Calculated properties

TlCrF3 (I4/mcm) by r²SCANh → calculated smallest direct band-gap energy E_g,dir 2.16 eV, D_calc 6.78 g/cc
TiSnF8 (#5) by DFT-HSE06 → calculated smallest direct band-gap energy E_g,dir 6.42 eV
Na3HfF7 (#42) by DFT-HSE06 → calculated smallest direct band-gap energy E_g,dir 8.56 eV, D_calc 4.12 g/cc, energy above the convex hull of competing phases 15 meV/atom
LiYS2 (#62) by DFT-HSE06 → calculated smallest direct band-gap energy E_g,dir 3.21 eV
Ga2HfTe4 (#194) by DFT-HSE06 → calculated smallest direct band-gap energy E_g,dir 1.27 eV
Ge2P2S6 (#14) by DFT-HSE06 → calculated smallest direct band-gap energy E_g,dir 2.66 eV
KCu2TaSe4 (#40) by DFT-HSE06 → calculated smallest direct band-gap energy E_g,dir 2.51 eV
La2CuNiO5 (#12) by DFT-r2SCAN → calculated smallest direct band-gap energy E_g,dir 0.67 eV